[HSE06] orthorhombic HfO2 in Pbcn, No. 60, uniaxially strained by +1.5% along [001], zero transverse strain (remark: doubtful: two programs disagree under PBEsol): energy relative to the unstrained cell = 2.572 meV/atom
[LDA] trigonal InGa4AlN6 in P3, No. 143, under uniaxial strain of -1.5% in the [0001] direction: calculated band gap = 1.93 eV
[GFN1-xTB (tight binding)] orthorhombic B7N3P3As in Imm2, No. 44, at p = 4 GPa: volume = 9.2 Å³ per atom
[r2SCAN] triclinic CaAuF5 in P-1, No. 2: static dielectric constant = 6.4
[LDA] Ta2Ni5Pd5 in Pmmm: density of states within about 0.4 eV of the Fermi level = 0.789 states/eV per atom
[PBEsol] tetragonal Ti6IrCo in I4/mmm, No. 139: formation energy = -0.36 eV per atom
[HSE06] monoclinic BaCa3Zn2N2As2 in Pm, No. 6: calculated band gap = 1.43 eV
[PBEsol+D3(BJ)] rhombohedral RbNa2Li3P2 in R-3m, No. 166: electron effective mass = 0.18 electron masses
[HSE06] tetragonal PbIn2Te4 in I422, No. 97, with the lattice vectors of BaIn2Te4: calculated band gap = 1.26 eV
[r2SCAN] tetragonal Ti3RuCoCu in I4/mmm, No. 139, ε_biax = +1.5% in the (001) plane, all other strains zero: density of states within about 0.4 eV of the Fermi level = 0.764 states/eV per atom, spin polarisation near the Fermi level = 19.97 %, largest spin moment on one atom = 1.501 μB, energy relative to the unstrained cell = 6.676 meV/atom, mean in-plane stress, positive in tension = 5.181 GPa
[TASK] rhombohedral LaGaB2O6 in R-3, No. 148, with the lattice vectors of YGaB2O6: electron effective mass = 1.72 electron masses
[DD-PBE0] monoclinic C6H8N8O8 in C2/m, No. 12, at p = 4.5 GPa: calculated smallest direct gap = 2.542 eV